DFT results

NaCl(110) (Fm-3m) on top of RbLaO<sub>2</sub>(10-14) (R-3m) by r2SCAN+rVV10 with HSE06 band edges → VBO (NaCl relative to RbLaO<sub>2</sub>) -1.94 eV, CBO (NaCl relative to RbLaO<sub>2</sub>) -0.000332 eV
KYS<sub>2</sub>(10-14) (R-3m) on top of SiGe(110) (F-43m) by r2SCAN+rVV10 with HSE06 band edges → VBO (KYS<sub>2</sub> relative to SiGe) -1.91 eV, CBO (KYS<sub>2</sub> relative to SiGe) 0.333 eV
Cmm2 V2MoO8(010) on I-4 Cu2ZnSnS4(001), fit 2 by r2SCAN+rVV10 with HSE06 band edges → VBO (V<sub>2</sub>MoO<sub>8</sub> relative to Cu<sub>2</sub>ZnSnS<sub>4</sub>) -1.36 eV, CBO (V<sub>2</sub>MoO<sub>8</sub> relative to Cu<sub>2</sub>ZnSnS<sub>4</sub>) -0.738 eV
I-4 ZnGa2Se4(100) on Pmc21 AlInN2(100) [wurtzite (11-20)] by r2SCAN+rVV10 with HSE06 band edges → VBO (ZnGa<sub>2</sub>Se<sub>4</sub> relative to AlInN<sub>2</sub>) -0.457 eV, CBO (ZnGa<sub>2</sub>Se<sub>4</sub> relative to AlInN<sub>2</sub>) -0.544 eV
Xe(110) (Fm-3m) on top of Sr<sub>3</sub>SiO<sub>5</sub>(110) (P4/ncc) by r2SCAN+rVV10 with HSE06 band edges → VBO (Xe relative to Sr<sub>3</sub>SiO<sub>5</sub>) -3.20 eV, CBO (Xe relative to Sr<sub>3</sub>SiO<sub>5</sub>) -1.84 eV
GdTaO<sub>4</sub>(11-1) (P2/c) on top of K<sub>2</sub>SnCl<sub>6</sub>(100) (Fm-3m) by r2SCAN+rVV10 with HSE06 band edges (remark: 4f levels left out) → VBO (GdTaO<sub>4</sub> relative to K<sub>2</sub>SnCl<sub>6</sub>) 0.165 eV, CBO (GdTaO<sub>4</sub> relative to K<sub>2</sub>SnCl<sub>6</sub>) 2.07 eV
AgAlSe<sub>2</sub>(101) (I-42d) on top of Sb<sub>2</sub>Se<sub>3</sub>(100) (Pnma) by r2SCAN+rVV10 with HSE06 band edges → VBO (AgAlSe<sub>2</sub> relative to Sb<sub>2</sub>Se<sub>3</sub>) -0.0218 eV, CBO (AgAlSe<sub>2</sub> relative to Sb<sub>2</sub>Se<sub>3</sub>) 0.950 eV
P21/m HfSe3(10-1) on R-3m YOF(0001) by r2SCAN+rVV10 with HSE06 band edges → VBO (HfSe<sub>3</sub> relative to YOF) 3.04 eV, CBO (HfSe<sub>3</sub> relative to YOF) -2.79 eV
ThOTe(001) (P4/nmm) on top of RbF(100) (Fm-3m) by r2SCAN+rVV10 with HSE06 band edges → VBO (ThOTe relative to RbF) 2.52 eV, CBO (ThOTe relative to RbF) -4.68 eV
BiOI(001) (P4/nmm) on top of SiB<sub>3</sub>(010) (Imma) by r2SCAN+rVV10 with HSE06 band edges → VBO (BiOI relative to SiB<sub>3</sub>) -1.25 eV, CBO (BiOI relative to SiB<sub>3</sub>) -1.43 eV
ZnTe(110) (F-43m) on top of AlSb(110) (F-43m) by r2SCAN+rVV10 with HSE06 band edges → VBO (ZnTe relative to AlSb) -0.378 eV, CBO (ZnTe relative to AlSb) 0.102 eV
Fm-3m SrSe(100) on F-43m YNiBi(100), fit 2 by r2SCAN+rVV10 with HSE06 band edges → VBO (SrSe relative to YNiBi) -2.88 eV, CBO (SrSe relative to YNiBi) -0.156 eV